At the DFT (r2SCAN) level, Ti3Fe2Ga3 (P-62m) shows a mean Bader atomic volume of titanium of 10.5 Å³, a mean Bader atomic volume of iron of 15.8 Å³ and a mean Bader atomic volume of gallium of 18.1 Å³.
According to DFT (r2SCAN), Bi$_{3}$O$_{7}$Os (P2$_{1}$, monoclinic) has a magnetic moment per atom of 0.00 μB per atom.
At the DFT (r2SCAN) level, ordered Hf$_{0.25}$Zr$_{0.75}$Sb (R3, rhombohedral) (remark: metallic, and in good metals electrons carry most of the heat) shows a K/G of 1.83, a longitudinal sound velocity v$_{L}$ of 4.74 km/s, a sound velocity v$_{T}$ (shear mode) of 2.67 km/s, an average sound speed v$_{avg}$ of 2.97 km/s, a Debye temperature of 312 K and a lower limit of lattice thermal conductivity of 0.70 W/(m·K).
According to r2SCAN+rVV10, Pb$_{4}$Se$_{5}$Sn (R$\bar{3}$m, rhombohedral) has an electric field gradient (EFG) V$_{zz}$ at tin nuclei of 0.29 ×10²¹ V/m² and an electric field gradient asymmetry η at the tin nucleus of 0.00.
At the hybrid DFT (HSE06) level, AlLaS$_{4}$Sr (P2$_{1}$/m, monoclinic) shows a calculated VBM–CBM gap of 2.63 eV.
At the DFT (r2SCAN) level, Ba2SrAl2Ge2 (Immm) shows a per-atom electron population of the occupied Ge(4p) states of 3.8 and an occupied Ge 4p band center relative to the Fermi level of -2.00 eV.
At the DFT (r2SCAN) level, CrSb$_{3}$Y (Pbcm, orthorhombic) shows a nearest-neighbour Cr–Sb distance of 2.73 Å, a d$_{NN}$(Sb–Sb) of 3.04 Å and a nearest-neighbour Y–Sb distance of 3.22 Å.
At the r2SCAN+rVV10 level, Br$_{2}$CeLaSb (P3m1, trigonal) shows a V/N of 34.3 Å3/atom.
At the DFT (r2SCAN) level, NSn$_{2}$Ti$_{4}$ (I4/mmm, tetragonal) shows a per-atom electron population of the occupied Ti(3d) states of 2.9, an occupied Ti 3d band center relative to the Fermi level of -2.09 eV, a per-atom electron population of the occupied Sn(5s) states of 1.4, an occupied Sn 5s band center relative to the Fermi level of -8.17 eV, a per-atom electron population of the occupied Sn(5p) states of 3.1 and an occupied Sn 5p band center relative to the Fermi level of -2.91 eV.
According to DFT (r2SCAN), Ag$_{4}$Ga$_{8}$La (I4/mmm, tetragonal) has a plasma frequency ω$_{p}$ of 4.62 eV, a Fermi-surface rms average of v$_{F}$ of 7.24 ×10⁵ m/s, a figure of merit ρ$_{0λ}$ of 18.1 ×10⁻¹⁶ Ω m², a plasma frequency along the direction where it is lowest of 4.18 eV, a Drude plasma energy (maximum over directions) of 5.40 eV and a ρλ along the most favorable axis of 13.5 ×10⁻¹⁶ Ω m².
According to DFT (r2SCAN), InNb$_{12}$Sb$_{3}$ (Pmmm, orthorhombic) has a bare conduction-electron plasma energy E$_{p}$ of 2.47 eV, a minimum unscreened ħω_p over polarizations of 2.36 eV, a ħω of the lowest plasmon of 19.97 eV, a total solar absorptance of an opaque surface of 40 %, a visible light transmission (VLT) through a 10 nm film of 17 % and a hyperbolic bandwidth of 0.00 eV.
At the DFT (r2SCAN) level, Ba$_{2}$Ga$_{4}$PtZn$_{3}$ (P$\bar{4}$m2, tetragonal) shows a nearest-neighbour Pt–Ga distance of 2.56 Å, a nearest-neighbour Zn–Ga distance of 2.56 Å and a nearest-neighbour Ba–Zn distance of 3.46 Å.
According to r2SCAN+rVV10, Cs$_{2}$MnSe$_{4}$Zr (Fddd, orthorhombic) has an enthalpy of formation of -1.42 eV per atom.
At the r2SCAN+rVV10 level, C$_{4}$H$_{8}$N$_{4}$ (P2$_{1}$/c, monoclinic) shows a CBM effective mass of 2.30 mₑ.
According to r2SCAN+rVV10, C16H13BrO2S (P-1) has a CBM effective mass of 3.50 mₑ.
According to r2SCAN+U shifted to the HSE06 gap, Mn$_{5}$O$_{16}$Pb$_{3}$V$_{2}$ (P$\bar{3}$m1, trigonal) has a calculated E$_{onset}$ − E$_{g}$ of 0.31 eV, a direct absorption onset at α = 10 μm⁻¹ of 2.04 eV, a 589 nm absorption coefficient due to k-conserving transitions of 13 per μm and an ideal solar cell efficiency η (thickness L = 0.5 μm, direct absorption) of 20.7 %.